Simulation summary

gas-phase reaction Al(CH3)2Cp → Al(CH3) + cyclo[CH(CH3)CHCHCHCH] by CCSD(T)//PBE0-D3(BJ) (remark: the same calculation in ωB97M-V missed its lab check on main-group barriers) → one-step enthalpy of activation, 298 K 309.8 kJ/mol
gas-phase reaction AlHCl2 → AlCl + HCl by PBE0-D3(BJ) (remark: the same calculation in ωB97M-V missed its lab check on main-group barriers) → one-step enthalpy of activation, 298 K 271.2 kJ/mol, activation entropy at 298 K and 1 bar (one step) 13 J/(mol K)